{"compound": "PbSn2Si2", "space_group": "R3m, #160", "method": "r2SCAN", "formation energy [eV per atom]": 0.26}
{"compound": "SnZnO2", "space_group": "I4mm, #107", "method": "SevenNet-l3i5+D3(BJ) (machine-learned potential)", "formation energy [eV per atom]": -1.26}
{"compound": "ScGaCu2O4", "space_group": "P-3m1, #164", "method": "MS2", "remark": "doubtful: it includes the strain energy of another functional's geometry", "formation energy [eV per atom]": -1.83}
{"compound": "VZrSiGe", "space_group": "Pm, #6", "method": "RPBE", "formation energy [eV per atom]": -0.44}
{"compound": "α-PbMgNa2", "method": "r2SCAN", "formation energy [eV per atom]": -0.25}
{"compound": "WTi3Si8", "space_group": "Cm, #8", "method": "LDA", "remark": "doubtful: it includes the strain energy of another functional's geometry", "formation energy [eV per atom]": -0.49}
{"compound": "AuBiF4", "space_group": "Cmmm", "method": "PET-MAD-S 1.6+D3(BJ) (machine-learned potential)", "formation energy [eV per atom]": -1.67}
{"compound": "CrTaN2", "space_group": "P-6, #174", "method": "SevenNet-0 (machine-learned potential)", "formation energy [eV per atom]": -0.53}
{"compound": "BiCuCa2O4", "space_group": "P4/mmm, #123", "method": "r²SCAN+D3(BJ)", "remark": "doubtful: it includes the strain energy of another functional's geometry", "formation energy [eV per atom]": -1.77}
{"compound": "ordered W0.5Mo0.5SeTe", "space_group": "P21/m, #11", "method": "LDA", "remark": "doubtful: it includes the strain energy of another functional's geometry", "formation energy [eV per atom]": -0.36}
{"compound": "Ag4RuCr3B2", "space_group": "P4/mbm, #127", "method": "PBE", "formation energy [eV per atom]": 0.51}
{"compound": "Ba3Mg2Bi3", "space_group": "P-4m2", "method": "PBE", "formation energy [eV per atom]": -0.46}
{"compound": "CuGeO2", "space_group": "Cmc21", "method": "PBEsol", "remark": "doubtful: it relaxed to a cell whose proportions differ from the given one's by over 8%", "formation energy [eV per atom]": -0.79}
{"compound": "MoZrS4", "system": "2D sheet", "method": "LDA", "formation energy [eV per atom]": -1.13}
{"compound": "ordered MgGe0.5Si0.5O3", "space_group": "Cc, #9", "method": "AM05", "remark": "doubtful: it includes the strain energy of another functional's geometry", "formation energy [eV per atom]": -2.42}
{"compound": "PtZrHfP", "space_group": "P21/m, #11", "method": "PBE", "formation energy [eV per atom]": -1.14}
{"compound": "MgAs2TiS6", "space_group": "R3, #146", "method": "PBEsol", "formation energy [eV per atom]": -0.70}
{"compound": "TaNbRh6", "space_group": "P4/mmm", "method": "RPBE", "remark": "doubtful: it includes the strain energy of another functional's geometry", "formation energy [eV per atom]": -0.52}
{"compound": "AgLiB2C2", "space_group": "Imm2, #44", "method": "PBE", "remark": "doubtful: it includes the strain energy of another functional's geometry", "formation energy [eV per atom]": 0.04}
{"compound": "PtOS", "space_group": "P3m1, #156", "method": "rev-vdW-DF2", "formation energy [eV per atom]": -0.50}
{"compound": "Sn2CsBr5", "space_group": "I4/mcm, #140", "method": "PBE", "formation energy [eV per atom]": -1.16}
{"compound": "Li2Br3", "space_group": "R-3c", "method": "PBEsol", "formation energy [eV per atom]": -1.21}
{"compound": "MnAg", "space_group": "R-3m", "method": "PET-OMat-S (machine-learned potential)", "remark": "not the ground state", "formation energy [eV per atom]": 0.33}
{"compound": "MgZn2Te3", "space_group": "Pmm2", "method": "r2SCAN", "formation energy [eV per atom]": -0.71}
{"compound": "BiK2SbS4", "space_group": "C2/m, #12", "method": "PET-OMat-S (machine-learned potential)", "formation energy [eV per atom]": -0.74}
{"compound": "In3Te4", "space_group": "Fd-3m", "method": "PBE+D3(BJ)", "remark": "doubtful: it includes the strain energy of another functional's geometry", "formation energy [eV per atom]": -0.19}
{"compound": "GeGa2Te4", "space_group": "I-4m2", "method": "PET-OMAD-S (machine-learned potential)", "formation energy [eV per atom]": -0.08}
{"compound": "In4As3P", "space_group": "P-43m", "method": "r2SCAN", "formation energy [eV per atom]": -0.39}
{"compound": "MgLi4GeO4", "space_group": "C2/m, #12", "method": "PBE+D3(BJ)", "remark": "doubtful: it includes the strain energy of another functional's geometry", "formation energy [eV per atom]": -1.76}
{"compound": "Al2Zr2HfN5", "space_group": "R-3m, #166", "method": "PBEsol", "formation energy [eV per atom]": -1.58}
{"compound": "MoWS4", "space_group": "P-6m2", "method": "PBE", "remark": "doubtful: it includes the strain energy of another functional's geometry", "formation energy [eV per atom]": -0.84}
{"compound": "Ga3PAsSb", "space_group": "Imm2, #44", "method": "r²SCAN+rVV10", "remark": "doubtful: it includes the strain energy of another functional's geometry", "formation energy [eV per atom]": -0.32}